Computed values

HIrS₂ (R3m, No. 160) / PBEsol / formation enthalpy -0.4 eV per atom
KLiMgSe2 (I-4m2) / MACE-MPA-0+D3(BJ) (machine-learned potential) / single-crystal elastic constant C44 6.12 GPa / Hill-averaged Poisson ratio 0.303 / longitudinal sound velocity vl (polycrystalline) 3.909 km/s / polycrystalline shear wave velocity 2.078 km/s / Debye temperature from elastic constants 238.1 K
CoS₆V₂ (C2/m, No. 12) / rVV10 / lowest optical phonon frequency at Γ (imaginary shown as negative) -87.05 cm⁻¹
Ag₃AuLa₂Si₄ (C222, No. 21), at 4.5 GPa / HSE12 / density of states within about 0.2 eV of the Fermi energy 0.178 states/eV per atom
hexagonal iron germanide, ε_biax = -3% in the (101̄0) plane / AM05+SOC / net magnetic moment μ 0.6 μB per atom [observed: unstrained FeGe (B20, P213): saturation moment per atom 0.5 μB (bulk, field-saturated helimagnet)]
CuPtW (P4/nmm, No. 129), ε_biax = +2% in the (110) plane / PBEsol / density of states within about 0.2 eV of the Fermi energy 0.459 states/eV per atom / strain energy 8.631 meV per atom / average in-plane stress (tensile positive) 4.630 GPa
L12 Rh₃Sc / HSE06 / calculated energy gap 0.0 eV
KLiO₂ (P6₃/mmc, No. 194) / r2SCAN / static relative permittivity 7
Br₃Cs₃CuFr (Amm2, No. 38) / PBEsol / hole effective mass mh* harmonically averaged over directions 1.732 m_e / Hill shear modulus 5.06 GPa / VRH Young's modulus 13.11 GPa / maximum phonon frequency at Γ (simulation cell) 79.86 cm⁻¹ / Fr₄CuBr₃–Cs₄CuBr₃ mixing energy (Cmmm endmembers as reference) -0.558 meV per atom / Hill-averaged Poisson ratio 0.297
Ag₂S₃SeSiSr (P1, No. 1) / HSE06 / calculated smallest direct gap 2.132 eV
CuPt (Pm3̄m, No. 221) / LDA (remark: without LO-TO splitting) / top zone-centre optical mode 226 cm⁻¹
Rb2NaLiS2 (P-4m2) / r²SCAN-L / formation enthalpy -1.3 eV per atom
L12 Al₃Y (Pm3̄m, No. 221) / WC / lowest optical phonon frequency at Γ (imaginary shown as negative) 179.6 cm⁻¹
GeO₄Si (P1, No. 1), ε_biax = +0.5% in the (100) plane / PBEsol (remark: without LO-TO splitting) / top zone-centre optical mode 1086 cm⁻¹
NbRu₂V₃ (P4/mmm, No. 123) / r2SCAN / product of resistivity and electron mean free path along the c direction 10.67 10⁻¹⁶ Ω m²
AlLiScZn (F4̄3m, No. 216) / HSE06 (remark: without LO-TO splitting) / top zone-centre optical mode 406 cm⁻¹
GaAlPSb (Pmm2) / MS0 / electron effective mass m* 0.17 m_e
MgTi2Pt2 (Immm) / PBEsol / bulk modulus K 154 GPa
AlC₂MoTi₂ (P3m1, No. 156) / rMS-RPBEl (remark: doubtful: it includes the strain energy of another functional's geometry) / formation enthalpy -0.6 eV per atom
F₅GaLi₂ (P4/mmm, No. 123) / HSE06 (remark: doubtful: the cell is unstable against strain in DFT) / single-crystal elastic constant C11 63.54 GPa / single-crystal elastic constant C12 4.94 GPa / single-crystal elastic constant C13 4.57 GPa / single-crystal elastic constant C33 158.9 GPa / single-crystal elastic constant C44 -86.94 GPa
BeMgSe₂ (Cm, No. 8) / PET-OMat-S (machine-learned potential) / volume 22 Å³ per atom
Mg₂ScSn (P4/mmm, No. 123), ε_biax = -1.2% in the (001) plane / vdW-DF-cx / volume 21 Å³ per atom
ZrS2 (R-3m), at 0.5 GPa / r²SCAN+D3(BJ) / volume 23 Å³ per atom
MgNi (P4/mmm, No. 123) / PET-OMat-S (machine-learned potential) (remark: doubtful: it relaxed to a cell whose proportions differ from the given one's by over 8%) / volume 14 Å³ per atom